compound  space group  case  functional  remark  result
YbAu2Si2 (001)  I4/mmm  terminated by a half-occupied layer of Au over Si  r2SCAN meta-GGA  -  direction-averaged surface stress (tensile positive) 0.9 N/m
Ga2GeSe  I-42d  F on Se's site  DD-RSH-CAM  further charges may be stable  transition level (1+/1−) above Ev 0.59 eV; transition level (1+/1−) below Ec 0.74 eV